Simulation summary

1. melt-quenched amorphous InGaZnO₄ (quench rate 3 K/ps), Zn atom (bonded to 4 O at 1.87 to 2.08 Å), pristine, quenched model 5: LAK on r²SCAN geometries (remark: such values missed their lab check; a learned potential made the glass) ⁶⁷Zn quadrupolar coupling constant C_Q -27.6 MHz